O vacancy decorated with 2 H atoms near the (001) interface of monoclinic HfO<sub>2</sub> on amorphous SiO<sub>2</sub>, 5.9 Å into the monoclinic HfO2 from interface 1 by DFT-HSE06 (remark: one site in one model; the passivant doesn't stay bonded at the defect; its depth differs with its charge; this method missed its lab check) -> (+4/+2) charge transition level above the VBM of monoclinic HfO<sub>2</sub> 1.71 eV